{"compound": "Ba2Zn4Mn2As2Te5(109) surface", "space_group": "I-4m2, no. 119", "method": "r2SCAN+rVV10", "remark": "may be polar", "surface energy per unit area [J/m²]": 0.7}